At the HSE06 on r2SCAN+rVV10 geometries level, m-Hf₀.₅Zr₀.₅O₂ (space group P21/c) with substitutional V at 6.25% of cation sites and N at 3.12% of anion sites (no applied stress, one SQS realization with cell contents Hf₁₅Zr₁₅V₂O₆₂N₂) (remark: not checked against measurements) shows a calculated Eg (counting any defect levels) of 3.91 eV.
According to r2SCAN+rVV10, ZnO (wurtzite), Mg content 58.3% of cation sites (no applied stress, one SQS realization with cell contents Mg₂₈Zn₂₀O₄₈) (remark: the same calculation in HSE06 missed its lab check) has a calculated Eg (counting any defect levels) of 2.68 eV.
At the HSE06 on r2SCAN+rVV10 geometries level, anatase TiO2 with 4 interstitial H and 1 Ti vacancy in 8 formula units (lowest arrangement found, stress-free, space group P1) (remark: not checked against measurements) shows a calculated Eg of 3.71 eV.
At the HSE06 on r2SCAN+rVV10 geometries level, Mg-doped monoclinic HfO₂ (P21/c) with Mg on 3.12% of cation sites and charge-compensating vacancies on 1.56% of O sites (epitaxial constraint: polar phase (111), biaxial strain +2%, orientation of lowest energy for this phase, 1 SQS, Hf₃₁MgO₆₃) (remark: not checked against measurements) shows a calculated Eg (counting any defect levels) of 5.47 eV.
At the HSE06 on r2SCAN+rVV10 geometries level, layered hexagonal (held flat) AlN with Ti on 4.17% of the cation sites and C on 4.17% of the anion sites (stress-free, one quasi-random Al46Ti2C2N46 cell) (remark: this method missed its lab check) shows a calculated Eg (counting any defect levels) of 3.49 eV.
According to r2SCAN+rVV10, Al₀.₇₅Sc₀.₂₅N (wurtzite), Gd content 2.08% of cation sites (no applied stress, one SQS realization with cell contents Al₃₅Sc₁₂GdN₄₈) (remark: the same calculation in HSE06 missed its lab check; 4f levels left out) has a calculated Eg (counting any defect levels) of 3.90 eV.
At the HSE06 on r2SCAN+rVV10 geometries level, Ga–Sc co-doped polar o-phase Hf₀.₅Zr₀.₅O₂ (Pca2_1) with Ga on 6.25% and Sc on 6.25% of cation sites, compensated by vacancies on 3.12% of O sites (zero pressure, single Hf₁₄Zr₁₄Ga₂Sc₂O₆₂ SQS realization, uniform (no nucleation or domain walls) switching through the tetragonal phase) (remark: a more distorted form of the stress-free polar phase is lower; includes an atom's hop to another site) shows a calculated Eg (at the transition state) of 5.26 eV.
According to HSE06 on r2SCAN+rVV10 geometries, O-deficient t-HfO₂ (P42/nmc) with 1.56% of O sites vacant and uncompensated (coherent with the polar phase's (001) plane at 0% biaxial strain, in its own energetically preferred orientation, Hf₃₂O₆₃ simulation cell) (remark: not checked against measurements) has a calculated Eg (counting any defect levels) of 2.65 eV.
According to HSE06, Li-In co-doped wurtzite ZnO with 4.17% Li and 4.17% In on the cation sites (no applied stress, one SQS realization with cell contents Zn₄₄Li₂In₂O₄₈) (remark: this method missed its lab check) has a calculated Eg (counting any defect levels) of 2.39 eV.
At the HSE06 on r2SCAN+rVV10 geometries level, the rutile phase of TiO₂ ((100) film at -1% biaxial strain, space group Pnnm) (remark: not checked against measurements) shows a calculated Eg of 3.45 eV.
According to HSE06 on r2SCAN+rVV10 geometries, zinc blende Zn0.67Mg0.33O with uncompensated vacancies on 2.08% of the O sites (no applied stress, one SQS realization with cell contents Zn₃₂Mg₁₆O₄₇) (remark: this method missed its lab check) has a calculated Eg (counting any defect levels) of 2.91 eV.
According to r2SCAN+rVV10, Ba₂TiO₄ (barium orthotitanate) (Cmcm, no. 63) (remark: this method missed its lab check; functionals give different space groups) has a calculated Eg of 2.39 eV.
According to HSE06, BeO (wurtzite), Mg content 8.33% of cation sites (no applied stress, one SQS realization with cell contents Be₄₄Mg₄O₄₈) (remark: this method missed its lab check) has a calculated Eg (counting any defect levels) of 8.83 eV.
At the r2SCAN+rVV10 level, a rutile (100) TiO₂/ZrO₂ SL (alternating blocks of 3 and 1 cation layers, unstressed cell, SG P2) (remark: not checked against measurements) shows a calculated Eg of 2.51 eV.
At the HSE06 on r2SCAN+rVV10 geometries level, zinc blende Al0.67Sc0.33N with B on 16.7% of the cation sites (stress-free, one quasi-random Al24Sc16B8N48 cell) (remark: this method missed its lab check) shows a calculated Eg (counting any defect levels) of 2.74 eV.
At the LDA level, an α-In₂Se₃-type Ga₂Se₃ bilayer with AbBcA BaCcB stacking and the fourfold-coordinated cations of both layers away from the interface (stacking listed bottom to top, anions in uppercase) (remark: not checked against measurements) shows a calculated Eg of 0.79 eV.
At the LDA level, O-deficient t-Hf₀.₇₅Zr₀.₂₅O₂ (P42/nmc) with 6.25% of O sites vacant and uncompensated (no applied stress, one SQS realization with cell contents Hf₂₄Zr₈O₆₀) (remark: not checked against measurements) shows a calculated Eg (counting any defect levels) of 0.52 eV.
According to HSE06 on r2SCAN+rVV10 geometries, zinc blende GaN with Sc on 37.5% of the cation sites (stress-free, one quasi-random Ga30Sc18N48 cell) (remark: this method missed its lab check) has a calculated Eg (counting any defect levels) of 3.82 eV.
At the HSE06 on r2SCAN+rVV10 geometries level, polar orthorhombic (Pca21) HfO2 with Ni on 9.38% of the cation sites and compensating vacancies on 4.69% of the O sites (stress-free, one quasi-random Hf29Ni3O61 cell, lowest unconstrained path found for polarization reversal in 32 formula units) shows a calculated Eg (at the transition state) of 3.90 eV.
According to r2SCAN, wurtzite GaN with Sc on 8.33% of the cation sites ((0001) film at -2% biaxial strain, one quasi-random Ga44Sc4N48 cell) (remark: the same calculation in HSE06 missed its lab check) has a calculated Eg (counting any defect levels) of 2.65 eV.
According to HSE06 on r2SCAN+rVV10 geometries, the P42/nmc tetragonal modification of ZrO₂ (-2% biaxial strain relative to the polar phase's (101) plane, lowest-energy orientation for this phase) (remark: not checked against measurements) has a calculated Eg of 5.74 eV.
According to HSE06, Zn-Ti co-doped wurtzite GaN with 16.7% Zn and 16.7% Ti on the cation sites (no applied stress, one SQS realization with cell contents Ga₃₂Zn₈Ti₈N₄₈) (remark: this method missed its lab check) has a calculated Eg (counting any defect levels) of 2.61 eV.
At the r2SCAN+rVV10 level, the P21/c monoclinic phase of HfO₂ with Ti dopants occupying 12.5% of cation sites (epitaxial constraint: polar phase (111), biaxial strain 0%, orientation of lowest energy for this phase, 1 SQS, Hf₂₈Ti₄O₆₄) (remark: not checked against measurements; the monoclinic phase is strongly distorted) shows a calculated Eg (counting any defect levels) of 3.51 eV.
According to RPBE//rev-vdW-DF2, HfI₃ (hafnium triiodide) (P6₃/mcm, no. 193) (remark: has imaginary modes; on a k-mesh that can miss the band edges) has a calculated Eg of 0.15 eV.